Calculated properties

compound; case; functional; remark; result
OH-terminated amorphous SiO2 (4.1 OH nm⁻²); "reaction O-H* + O-Y(OH)2* → (O)2Y(OH)* + H2O (condensation; following O-H* + YCp3 → O-Y(C5H5)2* + CpH and then O-Y(C5H5)2* + H2O → O-Y(C5H5)(OH)* + CpH and then O-Y(C5H5)(OH)* + H2O → O-Y(OH)2* + CpH; the grafted Y is bonded to two O and one OH of the surface), 1.45 nm² supercell"; HSE06-D3(BJ)//r²SCAN+rVV10; "a surface group had already gained or lost an atom, unlike in the equation; one patch of a glass that a learned potential made; the starting fragment isn't quite the equation's"; "calculated gap of the thin slab with its surface states (before the step) 6.25 eV; highest occupied level of the slab (before the step, relative to vacuum) -8.02 eV; lowest unoccupied level of the slab (before the step, relative to vacuum) -1.77 eV; calculated gap of the thin slab with its surface states (at the transition state) 6.97 eV"
hydroxylated m-HfO2(001) (7.6 bridging OH nm⁻²); "reaction O-H* + O-AlMe2* → (O)2AlMe* + CH4 (later ligand exchange; following O-H* + AlMe3 → O-AlMe2* + CH4; the grafted Al is bonded to two O and one OH of the surface), 1.06 nm² supercell"; HSE06-D3(BJ)//r²SCAN+rVV10; -; "calculated gap of the thin slab with its surface states (before the step) 4.78 eV; highest occupied level of the slab (before the step, relative to vacuum) -6.77 eV; lowest unoccupied level of the slab (before the step, relative to vacuum) -1.99 eV; calculated gap of the thin slab with its surface states (at the transition state) 5.34 eV"
hydrogen-passivated Si(100)-2×1 surface with one hydrogen atom on each dimer atom; etch step (*Si)2(*SiH)SiBr + Br2(g) → (*Si)2SiBr2 + *SiHBr (Br2 breaking the Si-Si dimer bond), 1.18 nm² surface cell; HSE06-D3(BJ)//r²SCAN+rVV10; its k-points omit Γ, so the gap may be too wide; "calculated gap of the thin slab with its surface states (before the step) 2.10 eV; highest occupied level of the slab (before the step, relative to vacuum) -5.71 eV; lowest unoccupied level of the slab (before the step, relative to vacuum) -3.61 eV; calculated gap of the thin slab with its surface states (at the transition state) 1.54 eV"
Si0.5Ge0.5(100)-2×1 with one Cl saturating the dangling bond of each dimer atom; "etch step (*Si)SiCl3 → *SiCl + SiCl2(g) (SiCl2 leaving; once the site has reacted with 2 Cl2), Si with initial-state bonds to Cl at 2.05, 2.05 and 2.06 Å and to Si at 2.46 Å, 2.06 Å and 2.46 Å bonds cleaving, in a 1.22 nm² cell"; HSE06-D3(BJ)//r²SCAN+rVV10; "includes the strain of a crowded layer; its k-points omit Γ, so the gap may be too wide; one random arrangement of the alloy"; "calculated gap of the thin slab with its surface states (before the step) 2.05 eV; highest occupied level of the slab (before the step, relative to vacuum) -6.64 eV; lowest unoccupied level of the slab (before the step, relative to vacuum) -4.59 eV"